## PbMnTeO₆ (P312)
r2SCAN results
ρ: 6.59 g cm⁻³
energy above the convex hull of competing phases: -51 meV/atom
cohesive energy E_c: 4.33 eV/atom
experiment: PbMnTeO6 (kuranakhite): density 6.71 g/cm³

## La₂NiCrO₆ (P1̄)
r²SCAN+U results
ρ: 6.86 g cm⁻³
energy above the convex hull of competing phases: -7 meV/atom